bare TiN (100) substrate, C atom (in C2H5; bonded to 3 H and C) of the adsorbed product of the step ZnEt2 → ZnEt* + Et*, coverage = 0.86/nm2 by RPBE ΔSCF on r2SCAN+rVV10 geometries (remark: its lab check passed, but had no case like this; the product may have lower forms) -> C 1s core-level binding energy relative to EF (calibrated against one experimental peak) 284.94 eV
hydroxylated alpha-phase Al₂O₃ (0001) with 15.3 × 10¹⁴ bridging OH groups per cm², C atom (in a molecule with no bond to the surface; bonded to 3 H and C; one of 6 alike) of intact adsorbed Ir(acac)3, coverage = 0.73/nm2 by PBEsol ΔSCF on r2SCAN+rVV10 geometries (remark: its lab check passed, but had no case like this) -> EB(C 1s) (adsorbate-free surface E_vac = 0, calibrated to one experimental line) 289.46 eV
α-cristobalite SiO₂(101) slab with single (Q3) silanols at a coverage of 4.9 nm⁻², C atom (in C8H17FeN2; bonded to 2 N and C) of the adsorbed product of the step O-H* + Fe(iPr-amd)2 → O-Fe(iPr-amd)* + HiPr-amd (iPr-amd = N,N'-diisopropylacetamidinato), coverage = 0.61/nm2 by r2SCAN ΔSCF on r2SCAN+rVV10 geometries (remark: its lab check passed, but had no case like this; the product may have lower forms; less sure, as electrons probably drifted into a level that the hole pulls down) -> EB(C 1s) (adsorbate-free surface E_vac = 0, calibrated to one experimental line) 291.79 eV
Ru(0001) (clean surface), C atom (bonded to H, 2 C and Hf; C-C 1.43 to 1.46 Å, C-Hf 2.38 Å) of intact adsorbed Hf(MeCp)2Me(OMe), coverage = 0.63/nm2 by PBEsol ΔSCF on r2SCAN+rVV10 geometries (remark: its lab check passed, but had no case like this; partly dissociated, with a bond stretched by over 18%; at best metastable, as a reacted form is lower) -> C 1s core-level binding energy relative to EF (calibrated against one experimental peak) 284.03 eV
Mo(110) (clean surface), C atom (in C8H20N2Si; bonded to H, N and C, and to 3 Mo of the surface) of reacted SiH2(NEt2)2 (split into C8H21N2Si (on Mo) and H (on Mo)), coverage = 0.65/nm2 by r2SCAN ΔSCF on r2SCAN+rVV10 geometries (remark: its lab check passed, but had no case like this; other products may be lower) -> C 1s core-level binding energy relative to EF (calibrated against one experimental peak) 285.22 eV
NH₂- and NH-covered beta-phase Si₃N₄(0001) (6.0 and 6.0 per nm², respectively), C atom (in a molecule with no bond to the surface; bonded to N and 2 C; C-N 1.35 Å, C-C 1.39 to 1.41 Å) of intact adsorbed benzotriazole, coverage = 0.67/nm2 by r2SCAN ΔSCF on r2SCAN+rVV10 geometries (remark: its lab check passed, but had no case like this) -> EB(C 1s) (adsorbate-free surface E_vac = 0, calibrated to one experimental line) 290.02 eV
bare W(110), C atom (bonded to H, 2 C and Hf, and to W of the surface) of intact adsorbed HfCp(NMe2)3, coverage 0.88 per nm² by RPBE ΔSCF on r2SCAN+rVV10 geometries (remark: its lab check passed, but had no case like this; partly dissociated, with a bond stretched by over 18%) -> C 1s core-level binding energy relative to EF (calibrated against one experimental peak) 284.00 eV
hydroxylated anatase TiO2(001), with 4.7 terminal OH per nm², C atom (bonded to 2 H, O and C) of intact adsorbed EtOH, coverage 0.78 per nm² by PBEsol ΔSCF on r2SCAN+rVV10 geometries (remark: the real surface's full reconstruction is left out) -> EB(C 1s) (adsorbate-free surface E_vac = 0, calibrated to one experimental line) 292.22 eV
bare Cu(111), C atom (in C2H5; bonded to 2 H and C, and to 2 Cu of the surface) of the adsorbed product of the step ZnEt* → Zn* + Et* (earlier: ZnEt2 dissociates at its bond to Et), coverage 1.14 per nm² by PBEsol ΔSCF on r2SCAN+rVV10 geometries (remark: its lab check passed, but had no case like this; the product may have lower forms) -> C 1s core-level binding energy relative to EF (calibrated against one experimental peak) 283.65 eV
a-Ta₂O₅ with OH coverage of 4.7 nm⁻², C atom (in C4H12HfN2; bonded to 3 H and N; one of 4 alike) of the adsorbed product of the step O-H* + O-Hf(NMe2)3* → (O)2Hf(NMe2)2* + HNMe2 (earlier: Hf(NMe2)4 binds at O-H and loses NMe2 as HNMe2), coverage = 0.79/nm2 by PBEsol ΔSCF on r2SCAN+rVV10 geometries (remark: its lab check passed, but had no case like this; one small patch, and a learned potential made the glass; the surface is metastable, as it has a lower form; the product may have lower forms) -> EB(C 1s) (adsorbate-free surface E_vac = 0, calibrated to one experimental line) 290.48 eV
Al(111) (clean surface), C atom (in CH2O; bonded to 2 H and O, and to Al of the surface) of the adsorbed product of the step OMe* → H2C=O* + H* (earlier: OMe is adsorbed alone), coverage = 0.91/nm2 by RPBE ΔSCF on r2SCAN+rVV10 geometries (remark: its lab check passed, but had no case like this; the product may have lower forms) -> C 1s core-level binding energy relative to EF (calibrated against one experimental peak) 284.85 eV
(111)-oriented silicon with its outermost atoms capped 1:1 by CH₃, surface C atom (bonded to 3 H, and to C of the adsorbate; 2.5 Å above the adsorbate-free surface's top heavy atom) beside reacted C2H4 (turned into C3H7 (with CH3 from the slab, on Si)), coverage = 0.87/nm2 by r2SCAN ΔSCF on r2SCAN+rVV10 geometries (remark: other products may be lower) -> EB(C 1s) (adsorbate-free surface E_vac = 0, calibrated to one experimental line) 289.25 eV
bare monoclinic HfO2(-111), C atom (bonded to 3 H and C; one of 2 alike) of intact adsorbed AlMe2(OiPr), coverage 0.76 per nm² by PBEsol ΔSCF on r2SCAN+rVV10 geometries (remark: its lab check passed, but had no case like this) -> EB(C 1s) (adsorbate-free surface E_vac = 0, calibrated to one experimental line) 289.90 eV
amorphous InGaZnO4 with 6.9 OH per nm², C atom (bonded to 2 H, N and C) of intact adsorbed (3-dimethylaminopropyl)dimethylindium, coverage 0.86 per nm² by r2SCAN ΔSCF on r2SCAN+rVV10 geometries (remark: its lab check passed, but had no case like this; one small patch, and a learned potential made the glass; the surface is metastable, as it has a lower form; partly dissociated, with a bond stretched by over 18%; a bond of the surface opens) -> EB(C 1s) (adsorbate-free surface E_vac = 0, calibrated to one experimental line) 290.34 eV
pristine (-111) facet of m-ZrO₂, C atom (in C4H9S; bonded to 2 H and 2 C; 2.5 Å above the adsorbate-free surface's top heavy atom) of reacted BuSH (split into C4H9S (on Zr) and H (on O)), coverage = 0.75/nm2 by HSE06 ΔSCF on r2SCAN+rVV10 geometries (remark: its lab check passed, but had no case like this; other products may be lower) -> EB(C 1s) (adsorbate-free surface E_vac = 0, calibrated to one experimental line) 289.87 eV
GaN(10-10), with one F on each top Ga and one H on each top N, C atom (in C3H9Si; bonded to 3 H and Si; one of 3 alike) of reacted SiMe3Cl (split into C3H9FSi (with F from the slab, with no bond to the surface) and Cl (on Ga)), coverage = 1.01/nm2 by r2SCAN ΔSCF on r2SCAN+rVV10 geometries (remark: its lab check passed, but had no case like this; other products may be lower) -> EB(C 1s) (adsorbate-free surface E_vac = 0, calibrated to one experimental line) 289.89 eV
hydroxylated wurtzite ZnO(0001) (5.6 bridging OH/nm²), C atom (in C4H10In; bonded to 2 H, C and In; one of 2 alike) of the adsorbed product of the step O-H* + InEt3 → O-InEt2* + C2H6, coverage = 0.92/nm2 by PBEsol ΔSCF on r2SCAN+rVV10 geometries (remark: its lab check passed, but had no case like this; the slab has an unscreened polarization field; the slab's own field lowers the top's lines by roughly 0.2 eV against the substrate's; the product may have lower forms) -> EB(C 1s) (adsorbate-free surface E_vac = 0, calibrated to one experimental line) 287.34 eV
bare β-Ga2O3(010), C atom (bonded to H, O and 2 C) of intact adsorbed iPrOH, coverage 0.73 per nm² by PBEsol ΔSCF on r2SCAN+rVV10 geometries (remark: its lab check passed, but had no case like this; the surface is metastable, as it has a lower form) -> EB(C 1s) (adsorbate-free surface E_vac = 0, calibrated to one experimental line) 292.62 eV
Ir(111) (clean surface), C atom (bonded to O and Co; one of 2 alike) of intact adsorbed dicobalt hexacarbonyl tert-butylacetylene, coverage = 0.63/nm2 by r2SCAN ΔSCF on r2SCAN+rVV10 geometries (remark: its lab check passed, but had no case like this; partly dissociated, with a bond stretched by over 18%; at best metastable, as a reacted form is lower) -> C 1s core-level binding energy relative to EF (calibrated against one experimental peak) 285.77 eV
clean NiSi(010) surface (indexed in Pnma with b as the shortest axis), C atom (bonded to H and 2 C, and to Ni of the surface) of intact adsorbed CoCp2, coverage = 0.89/nm2 by r2SCAN ΔSCF on r2SCAN+rVV10 geometries (remark: its lab check passed, but had no case like this; the thin slab distorts; the surface is metastable, as it has a lower form; partly dissociated, with a bond stretched by over 18%; a bond of the surface opens) -> C 1s core-level binding energy relative to EF (calibrated against one experimental peak) 284.18 eV
Si₀.₅Ge₀.₅(100)-p(2×2) (clean, asymmetric-dimer model), C atom (in CH3; bonded to 3 H, and to Si of the surface) of reacted InMe3 (split into CH3In (on Ge and Si), CH3 (on Ge) and CH3 (on Si)), coverage = 0.82/nm2 by HSE06 ΔSCF on r2SCAN+rVV10 geometries (remark: its lab check passed, but had no case like this; one random arrangement of the alloy; other products may be lower) -> EB(C 1s) (adsorbate-free surface E_vac = 0, calibrated to one experimental line) 288.87 eV
Pt(111)-(2×2) with 0.25 ML of O in fcc sites, C atom (in C5H5Ru; bonded to H, 2 C and Ru; one of 5 alike) of the adsorbed product of the step RuCp2 → Ru(C5H5)* + C5H5*, coverage = 0.94/nm2 by RPBE ΔSCF on r2SCAN+rVV10 geometries (remark: its lab check passed, but had no case like this; the program warned about the relaxation's electronic state; the product may have lower forms) -> C 1s core-level binding energy relative to EF (calibrated against one experimental peak) 284.56 eV
bare AlN(10-10), C atom (bonded to O and Mo, and to N of the surface; C-O 1.33 Å, C-Mo 2.22 Å, C-surface N 1.35 Å) of intact adsorbed Mo(CO)6, coverage 1.08 per nm² by r2SCAN ΔSCF on r2SCAN+rVV10 geometries (remark: its lab check passed, but had no case like this; a bond of the surface opens; less sure, as electrons probably drifted into a level that the hole pulls down) -> EB(C 1s) (adsorbate-free surface E_vac = 0, calibrated to one experimental line) 290.86 eV
bare MgO (100) substrate, C atom (in a molecule with no bond to the surface; bonded to H, 2 C and Ru; one of 8 alike) of intact adsorbed Ru(EtCp)2, coverage = 0.71/nm2 by PBEsol ΔSCF on r2SCAN+rVV10 geometries (remark: its lab check passed, but had no case like this) -> EB(C 1s) (adsorbate-free surface E_vac = 0, calibrated to one experimental line) 289.29 eV